{"formula": "amorphous form of In2O3", "case": "In atom (bonded to 5 O at 2.07 to 2.26 Å), undefected host, quenched structure no. 5", "xc": "LAK on r2SCAN geometries", "remark": "such values missed their lab check, which had only other elements; a learned potential made the glass", "¹¹⁵In nuclear quadrupole coupling constant (C_Q) [MHz]": 270}
{"formula": "GaN (P63mc) with Sn on 6.25% of the N sites (2.7×10²¹ cm⁻³)", "case": "periodic array of neutral dopants, at the undoped r2SCAN lattice, no spin-orbit coupling", "xc": "HSE06 on r2SCAN geometries", "remark": "not checked against measurements", "calculated mean energy of the third-lowest minority-spin impurity band in the gap (above the valence band edge) [eV]": 3.16, "calculated bottom of the third-lowest minority-spin impurity band in the gap (above the valence band edge) [eV]": 2.16, "calculated top of the third-lowest minority-spin impurity band in the gap (above the valence band edge) [eV]": 3.92, "filling of the third-lowest minority-spin impurity band in the gap [%]": 22, "share on Sn of the third-lowest minority-spin impurity band in the gap [%]": 37, "share on Sn's neighbors of the third-lowest minority-spin impurity band in the gap [%]": 28}
{"formula": "lone Pd adatom at a B-type step edge on the Pd(111) surface", "xc": "RPBE", "remark": "the slab's magnetism may be an artefact", "energy at the lower step edge relative to the terrace [eV]": -0.573}
{"formula": "As-vacancy defect near the interface of pseudomorphically strained In0.5Al0.5As on In0.5Ga0.5As(001)", "case": "9.5 Å from interface 2 on the In0.5Ga0.5As side, at a site with 2 Ga and 2 In nearest neighbours", "xc": "HSE06", "remark": "one site in one model", "total spin magnetic moment (q = -1) [μB]": 0.00, "shortest distance between neighboring atoms across the vacancy, Ga-In, charge state -1 [Å]": 2.83}
{"formula": "reaction Ru(PhEt)(chd)* → Ru(PhEt)* + chd* on Ru(10-11)", "case": "PhEt: ethylbenzene, chd: 1,3-cyclohexadiene", "xc": "r2SCAN+rVV10//rev-vdW-DF2", "remark": "the same calculation in rev-vdW-DF2 missed its lab check; only an estimate, as no saddle converged", "apparent activation barrier, referenced to the gas-phase reactant [eV]": -0.35}
{"formula": "aminated monoclinic HfO2(001), with 3.8 bridging NH2 and 3.8 bridging OH per nm²", "case": "surface Hf atom (bonded to 5 O and N, and to N of the adsorbate; 1.2 Å below the adsorbate-free surface's top heavy atom) beside intact adsorbed N2H4, coverage 0.95 per nm²", "xc": "HSE06 ΔSCF on r2SCAN+rVV10 geometries", "remark": "its lab check passed, but had no case like this; the surface is metastable, as it has a lower form; its calibration, in a metal, may not carry over; less sure for a transition metal in a compound", "Hf 4f7/2 BE (vs. E_vac of the adsorbate-free surface, one-point calibration to experiment) [eV]": 20.57}
{"formula": "hydroxylated α-cristobalite SiO2(101) (single silanols, 4.9 OH/nm²)", "case": "band of the C-H stretch of CH3 bonded to N (the lower in wavenumber of 2 such; one mode per cell) at the reacting site after the step La-O-H* + Hf(NMe2)4 → La-O-Hf(NMe2)3* + HNMe2 (earlier: LaCp3 binds at O-H and loses Cp as CpH, then H2O replaces the grafted group's Cp with OH, releasing CpH (twice)), cell area 1.6 nm²", "xc": "PBEsol", "remark": "not checked against measurements; another conformer than in r2SCAN+rVV10; other bonds also changed, which the equation doesn't show; the product may have lower forms", "out-of-plane IR intensity per cell [km/mol]": 1.8}
{"formula": "the second transition state in the aqueous cleavage of the Si-O bond of Si-OH at a bridgehead of the cage Si(OSiH2O)3SiH (a cluster model of SiO2) by water", "case": "3 further explicit waters, in pure water, associative path; at this point: 2 H transfers", "xc": "B3LYP-D4/C-PCM", "Si–O distance to the leaving group [Å]": 1.694, "modulus of the imaginary frequency ω_i [1/cm]": 657}
{"formula": "amorphous InGaZnO_x (In/Ga/Zn molar ratio 3/1/1)", "case": "In atom (bonded to 6 O; to 5 O without the defect; 3.71 Å from the defect) at an O vacancy holding one H (charge -1; as H on metal; the missing O was bonded to 2 In and 2 Zn; nearest metals Zn at 1.7 Å, In at 1.9 Å, Zn at 2.2 Å, In at 2.4 Å and Zn at 3.3 Å)", "xc": "HSE06 on r2SCAN geometries", "remark": "such values missed their lab check, which had only other elements; a learned potential made the glass; it may ionize in a larger cell; metals trap two of the electrons, and in HSE06 such forms are almost never as stable as charge +1", "¹¹⁵In nuclear quadrupole coupling constant (C_Q) [MHz]": 327}
{"formula": "Si3H8* → SiH3SiH2SiH2* + H* on Ni-precovered, Si-terminated NiSi2(111) (15.6 Ni/nm²)", "case": "surface cell area 1.15 nm²", "xc": "harmonic transition-state theory on optB88-vdW//rev-vdW-DF2", "remark": "the same calculation in rev-vdW-DF2 missed its lab check on clean surfaces' barriers; an adsorbate has partly split; an adsorbed state may be short-lived", "common logarithm of the rate constant of the back reaction in s⁻¹ per site, at 300 °C and unit coverages": 8.1}
{"formula": "dissociation of adsorbed CH3CH2OH into adsorbed CH3CH2O and H on CO-precovered Ir(111) (7.8 CO per nm²)", "case": "surface cell area 1.03 nm²", "xc": "rev-vdW-DF2", "remark": "this method missed its lab check on clean surfaces' barriers; the layer rearranges into a higher form than its reference, and a lower one may exist; any barrier to entering the layer is left out", "apparent activation barrier, referenced to the gas-phase reactant [eV]": 0.19}
{"formula": "amorphous form of Ga2O3", "case": "O atom (bonded to 3 Ga at 1.90 to 1.95 Å), undefected host, quenched structure no. 8", "xc": "LAK on r2SCAN geometries", "remark": "such values missed their lab check; a learned potential made the glass", "electric quadrupole coupling constant C_Q of the O-17 nucleus [MHz]": 5.80}
{"formula": "shorted capacitor of tetragonal (P4mm) BaTiO3 (001) on SrO-ended SrRuO3(001) and under TiN(001)", "case": "17 cation planes thick, ending in TiO2, cubic perovskite SrRuO3 and rock-salt TiN strained to fit the film, abrupt single-domain model, polarized away from the top interface, planes counted from the interface that the polarization points away from", "xc": "r2SCAN+rVV10", "remark": "not checked against measurements; the top electrode is strained by up to 6.1%", "PDOS of cation plane 13 at the Fermi level [per eV per cation]": 0.00088, "PDOS of cation plane 14 at the Fermi level [per eV per cation]": 3.1e-05, "PDOS of cation plane 15 at the Fermi level [per eV per cation]": 0.0036, "PDOS of cation plane 16 at the Fermi level [per eV per cation]": 0.0015, "PDOS of cation plane 17 at the Fermi level [per eV per cation]": 0.073}
{"formula": "unsupported 2-cation-layer ZrO2 (110) slab cleaved from the tetragonal P42/nmc phase", "case": "planes indexed in a 3.6 Å × 3.6 Å × 5.2 Å cell, no surface passivation, after in-plane cell relaxation, using pre-relaxation areas", "xc": "r2SCAN+rVV10", "remark": "this method missed its lab check; the film left that phase as it relaxed, and what it became depends on the search", "(d_1,2 − d_bulk)/d_bulk for cation planes numbered from the surface (mean over both sides of the slab) [%]": -5.1}
{"formula": "parallel-plate capacitor of wurtzite-type AlN(0001) with both Pt(111) plates grounded", "case": "8 cation planes thick, fcc Pt strained to fit the film, single domain, with 1/3 F added for each outermost cation at its top interface", "xc": "TASK on r2SCAN+rVV10 geometries", "remark": "not checked against measurements; an electrode reconstructed; an interface reacted", "polarisation-induced change in mean electron barrier Δφ_n (both interfaces, up state minus down state) [eV]": -0.16}
{"formula": "C", "sg": "Fd-3m", "case": "W on C's site at the Lomer edge dislocation, Burgers vector 1/2⟨110⟩, line along ⟨110⟩, glide plane (001), core structure: 5/7 ring, one defect per 10.1 Å of line", "xc": "HSE06 on r2SCAN geometries", "remark": "the same calculation in r2SCAN missed its lab check in Si; the crystal between the cell's cores is strongly sheared", "binding energy to the dislocation in charge state 0 (positive = attractive) [eV]": 7.97, "binding energy to the dislocation in charge state +1 (positive = attractive) [eV]": 8.07, "binding energy to the dislocation in charge state -1 (positive = attractive) [eV]": 9.44}
{"formula": "W(110) surface with a 1/2 ML (2×1) oxygen overlayer in threefold sites", "case": "C atom (in CH3O; bonded to 3 H and O) of the adsorbed product of the step MeOH → OMe* + H* (MeOH dissociates at a bond to H), 0.88 nm⁻² coverage", "xc": "RPBE ΔSCF on r2SCAN+rVV10 geometries", "remark": "not checked against measurements; the product may have lower forms", "core-level C 1s binding-energy shift (relative to C bonded to 3 H and O in gaseous MeOH, after adding the adsorbate-free surface's work function) [eV]": -1.47}
{"formula": "amorphous TiSi2O6 network", "case": "one NH3 molecule, at one cell's bottleneck, in a ring of 5 Ti, 7 Si and 12 O atoms, centred 1.95 Å from the nearest atom of the undisturbed glass, closest contact H to O 2.20 Å", "xc": "r2SCAN on r2SCAN+rVV10 geometries", "remark": "not checked against measurements; a learned potential made the glass; a lower path may be missing", "energy barrier for permeation from the gas phase to the highest saddle point on the most favourable path through the glass [eV]": 0.30, "diffusion energy barrier ΔE_diff (top of the easiest pathway through the glass, with the lowest-energy site as zero) [eV]": 1.30}
{"formula": "Mg in place of one Ti atom 1.3 Å below the Si-terminated C49-TiSi2(021) surface", "case": "axes a < c < b, Mg relaxes off the site", "xc": "BEEF-vdW on rescaled rev-vdW-DF2 geometries", "remark": "the same calculation in rev-vdW-DF2 missed its lab check on pure metals; the real surface would probably be partly covered by its own adatoms", "substitution energy of Mg for Ti relative to bulk Mg and bulk Ti [eV]": 1.85, "ΔE_seg (this site minus the equivalent site at 4.5 Å depth) [eV]": -1.08}
{"formula": "rearranged form of hydroxylated tetragonal SrTiO3(001), SrO-ended, with OH that bridge two Sr and lattice OH, after replacing 5.0 OH per nm² by Cl", "case": "reaction OH(surface) + 1/2 Cl2(g) → Cl(surface) + 1/2 O2(g) + 1/2 H2(g), 1.21 nm² cell", "xc": "HSE06//r2SCAN+rVV10", "remark": "not checked against measurements; a rebuilt layer, which a real surface needn't reach", "average reaction energy from zero to this coverage [eV]": 0.82}
{"formula": "lone Sr atom on free-standing graphene with a N–O alternately co-doped double vacancy (4 rim atoms substituted)", "xc": "rev-vdW-DF2 on r2SCAN+rVV10 geometries", "remark": "not checked against measurements; leaving the opening costs more", "out-of-plane migration barrier through the layer from the landing site [eV]": 1.80}
{"formula": "reaction Sc(Me-amd)Cp2* → Sc(cyclo[CCHCHCHCH])(Me-amd)(Cp)* + H* on Al/Sc-terminated Al3Sc(111) precovered with 2.0 Me-amd per nm²", "case": "2.03 nm² cell, Me-amd: N,N'-dimethylacetamidinate", "xc": "optB88-vdW//rev-vdW-DF2", "remark": "the same calculation in rev-vdW-DF2 missed its lab check on clean surfaces' barriers", "activation energy from the adsorbed reactant [eV]": 1.24}
{"formula": "non-crystalline In-Zn oxide of metal composition In:Zn = 1:2", "case": "Zn atom (bonded to 4 O; 3.82 Å from the defect) at interstitial H (charge -1; as a hydroxyl; nearest metals Zn at 2.2 Å, Zn at 2.4 Å, Zn at 2.5 Å, In at 2.7 Å and In at 2.7 Å)", "xc": "r2SCAN", "remark": "such values missed their lab check; a learned potential made the glass; metals trap two of the electrons, and in HSE06 such forms are almost never as stable as charge +1; includes a lasting rearrangement of the glass; the sign means little, as η is near 1", "⁶⁷Zn C_Q [MHz]": 22.9, "EFG asymmetry parameter η": 0.92}
{"formula": "gas-phase ion-pair formation e⁻ + Y(NH2)(NMe2)2 → Y(NMe2)2⁺ + NH2⁻ + e⁻", "xc": "PBE0-D3(BJ)//ωB97X-D3(BJ)", "remark": "not checked against measurements", "thermochemical reaction threshold ΔE(0 K) [eV]": 8.62}
{"formula": "gaseous TiF2(OH)2", "case": "name: difluorodihydroxotitanium", "xc": "binary-encounter-Bethe (BEB) theory on G0W0 levels//ωB97X-D3(BJ)", "remark": "not checked against measurements", "Maxwellian-averaged ionization rate coefficient at an electron temperature of 2 eV [m³/s]": 5.9e-17, "Maxwellian-averaged ionization rate coefficient at an electron temperature of 3 eV [m³/s]": 7.8e-16, "Maxwellian-averaged ionization rate coefficient at an electron temperature of 5 eV [m³/s]": 7.2e-15, "Maxwellian-averaged ionization rate coefficient at an electron temperature of 10 eV [m³/s]": 4.8e-14}
{"formula": "Al(C2H5)2(MeCp) adsorbed on Al-terminated D023-ZrAl3(110)", "xc": "r2SCAN+rVV10//rev-vdW-DF2", "remark": "the same calculation in rev-vdW-DF2 missed its lab check on binding energies; some starts fell apart, so it may be short-lived", "harmonic free energy of adsorption at 10 Pa and 200 °C [eV]": 0.18, "harmonic free energy of adsorption at 10 Pa and 300 °C [eV]": 0.47, "harmonic free energy of adsorption at 10 Pa and 400 °C [eV]": 0.75}
{"formula": "reactant-side complex (gas-phase oxidative addition, IrH(PF3)3 + NH3 → IrH2(NH2)(PF3)3)", "case": "total electron spin 0", "xc": "ωB97X-D3(BJ)", "relative entropy at 298 K and 1 bar (vs. separated reactants) [J/(mol K)]": -167.5, "Hirshfeld charge of the first reactant fragment [e]": -0.28}
{"formula": "Si(100)-(2×1), with one F on each dimer atom", "case": "etch step (*Si)SiF3 + Br(g) → *Si• + SiBrF3(g) (Br• breaking the last Si-Si back bond; once the site has reacted with 2 F2), 1.18 nm² cell", "xc": "HSE06-D3(BJ)//r2SCAN+rVV10 with a CCSD(T) cluster correction", "remark": "not checked against measurements; without the halogen atom's spin-orbit coupling", "adsorption energy E_ads prior to reaction, with negative values for exothermic adsorption [eV]": -0.16, "overall reaction energy, separated reactants to separated products [eV]": -1.70}
{"formula": "Sb2Te3", "case": "Te primary knock-on atom (PKA), Bi2Te3-type, 6 Sb nearest neighbours, 140 atoms, 0 K, lattice fixed at r2SCAN+rVV10, PKA launched about 3° off [11-20], 45° away from a bonded neighbour, passing 0.2 Å from the Te atom lying 4.3 Å ahead", "xc": "r2SCAN molecular dynamics", "remark": "not checked against measurements; may depend on the cell's size, as an interstitial ended nearer an image of its vacancy; from the kinematics of one head-on collision with a free atom", "threshold Xe ion energy for any lasting displacement damage [eV]": 21.6, "threshold electron energy for any lasting knock-on damage [keV]": 732}
{"formula": "amorphous In-Zn oxide (In:Zn = 5:1)", "case": "O atom (of those within 4 Å) whose 1s level changes most at an O vacancy (charge +2)", "xc": "LAK with a full core hole on r2SCAN geometries", "remark": "such values missed their lab check; a learned potential made the glass; some sites aren't minima in HSE06; some sites include a lasting rearrangement of the glass", "mean O K-edge leading-edge position at 0.25 Mb for the 8 sites with 3 In and 1 Zn in the first coordination shell (1 eV broadening, calibrated to the experimental ZnO peak position) [eV]": 531.27, "photon energy at which the O K-edge absorption cross-section rises to 0.25 Mb (mean of the 13 sites where the absorber is bonded to 4 In, 1 eV broadening, calibrated on the experimental ZnO peak) [eV]": 531.26, "O K-edge NEXAFS centroid position (528 to 548 eV, broadened by 1 eV, energy axis calibrated on the experimental ZnO peak, mean of 34 absorbing sites) [eV]": 538.15, "centroid energy E_c of the O K-edge X-ray absorption spectrum (integration window 528–548 eV, 1 eV broadening, measured ZnO peak as energy calibrant, smallest value for 34 sites) [eV]": 537.57, "centroid energy E_c of the O K-edge X-ray absorption spectrum (integration window 528–548 eV, 1 eV broadening, measured ZnO peak as energy calibrant, largest value for 34 sites) [eV]": 538.64, "1σ spread of the O K-edge absorption centroid over 34 sites [eV]": 0.25}
{"formula": "polar orthorhombic (Pca21) Hf0.5Zr0.5O2 with S on 6.25% of the anion sites", "case": "stress-free, one quasi-random Hf16Zr16O60S4 cell, uniform polarization reversal with the polar and spacer layers swapping roles", "xc": "r2SCAN+rVV10", "remark": "not checked against measurements", "ferroelectric switching energy barrier [meV per formula unit]": 139.7, "total energy change on polarization reversal with the dopant configuration frozen [meV per formula unit]": 85.9, "½ΔP on switching, c-axis component [μC/cm2]": 60.1}
{"formula": "a free-standing (010) film of 6 cation layers cut from polar orthorhombic (Pca21) Hf0.5Zr0.5O2", "case": "polar axis c, Hf and Zr in alternate planes, 2×1 cell, bare, doped with 1 La for Hf and 1 interstitial H per 53 Å² cell, dopants in the middle layers", "xc": "r2SCAN+rVV10", "remark": "not checked against measurements; the doped film is only metastable; includes a lasting rearrangement of the host", "layer-resolved mean bond-vector change on doping, cation layer 1 from either surface, face-averaged [Å]": 0.14, "layer-resolved mean bond-vector change on doping, cation layer 2 from either surface, face-averaged [Å]": 0.26, "layer-resolved mean bond-vector change on doping, cation layer 3 from either surface, face-averaged [Å]": 0.21}